First-principles data

Ni2CoFe [P4/mmm, #123] (+1% biaxial strain parallel to (001)) was studied in MEAM (force field), where its strain energy E_s equals 2.036 meV/atom and its average of the two in-plane principal stresses (tension taken as positive) equals 2.854 GPa.